Calculated properties

At the LAK on r2SCAN geometries level, an O atom (bonded to 2 In and 2 Ga at 1.89 to 2.48 Å) in non-crystalline In–Ga–Zn oxide with [In]:[Ga]:[Zn] = 2:1:2 (pristine structure from quench run 7) (remark: such values missed their lab check; a learned potential made the glass) shows a quadrupole coupling C_Q of ¹⁷O of 1.83 MHz. According to LAK on r2SCAN geometries, an O atom (bonded to 4 In; 2.96 Å from the defect) at interstitial H (charge +1; as a hydroxyl; nearest metals In at 2.6 Å, In at 2.7 Å, In at 2.7 Å, Zn at 2.8 Å and In at 2.9 Å) in amorphous In-Zn oxide (In:Zn = 2:1) (remark: such values missed their lab check; a learned potential made the glass; includes a lasting rearrangement of the glass) has a quadrupole coupling C_Q of ¹⁷O of 2.50 MHz. According to HSE06 on r2SCAN geometries, an O atom (neighbours Ga at 1.85 Å (which has 4 O), Ga at 1.86 Å (4 O), Zn at 2.10 Å (3 O); 3.36 Å from the defect) at an O vacancy (charge 0; the missing O was bonded to 2 Ga and 1 Zn; nearest metals Ga at 1.6 Å, Zn at 1.7 Å, Ga at 2.8 Å, Zn at 3.0 Å and Ga at 3.2 Å) in a-Ga-Zn-O (cation ratio Ga:Zn = 1:1) (remark: such values missed their lab check; a learned potential made the glass) has a quadrupole coupling C_Q of ¹⁷O of 5.90 MHz and a field-gradient asymmetry η of 0.27. At the HSE06 on r2SCAN geometries level, an O atom (bonded to 1 Ga and 3 Zn; 2.75 Å from the defect) at an O vacancy (charge +2; the missing O was bonded to 4 Zn; nearest metals Zn at 2.4 Å, Zn at 2.5 Å, Zn at 2.7 Å, Zn at 2.8 Å and Zn at 3.2 Å) in a-Ga-Zn-O (cation ratio Ga:Zn = 1:2) (remark: such values missed their lab check; a learned potential made the glass) shows a quadrupole coupling C_Q of ¹⁷O of 2.47 MHz. According to DFT-r2SCAN, an O atom (bonded to 3 In and 1 Zn; 2.74 Å from the defect) at an O vacancy (charge 0; the missing O was bonded to 2 In, 1 Ga and 1 Zn; nearest metals Zn at 1.6 Å, Ga at 1.7 Å, In at 2.4 Å, In at 2.6 Å and In at 3.5 Å) in non-crystalline In–Ga–Zn oxide with [In]:[Ga]:[Zn] = 2:3:1 (remark: such values missed their lab check; a learned potential made the glass) has a quadrupole coupling C_Q of ¹⁷O of -4.65 MHz and a field-gradient asymmetry η of 0.49. At the LAK on r2SCAN geometries level, an O atom (bonded to 3 In and 1 Zn; 3.98 Å from the defect) at an O vacancy holding two H (charge 0; as two H on metals; the missing O was bonded to 4 Zn; nearest metals Zn at 1.9 Å, Zn at 1.9 Å, Zn at 1.9 Å, Zn at 2.2 Å and Ga at 3.5 Å) in amorphous In-Ga-Zn oxide (In:Ga:Zn = 5:1:6) (remark: such values missed their lab check; a learned potential made the glass) shows a quadrupole coupling C_Q of ¹⁷O of 2.04 MHz. At the r2SCAN with semicore states level, an O atom (bonded to 1 In and 2 Ga at 1.84 to 2.13 Å) in non-crystalline In–Ga–Zn oxide with [In]:[Ga]:[Zn] = 3:1:1 (pristine structure from quench run 6) (remark: such values missed their lab check; a learned potential made the glass) shows a quadrupole coupling C_Q of ¹⁷O of 5.55 MHz. According to DFT-r2SCAN, an O atom (bonded to 3 Ga; 3.53 Å from the defect) (the higher in coupling of 2 such) at interstitial H (charge -1; as a hydroxyl; nearest metals Ga at 2.4 Å, Ga at 2.6 Å, Ga at 2.7 Å, Zn at 3.0 Å and Ga at 3.2 Å) in amorphous Ga-Zn oxide (Ga:Zn = 5:1) (remark: such values missed their lab check; a learned potential made the glass; metals trap two of the electrons) has a quadrupole coupling C_Q of ¹⁷O of 6.58 MHz and a field-gradient asymmetry η of 0.21.